Computed values

crystal & case & functional & remark & formation energy spread (1σ) over sites at charge -1 [eV] \\
\hline
F at an interstitial site in amorphous InGaZnO4 formed by cooling at 3 K/ps & EF at the CBM, referenced to ½F2 & HSE06 (relaxed in HSE06) & a learned potential made the glass; not checked against measurements & 0.21 \\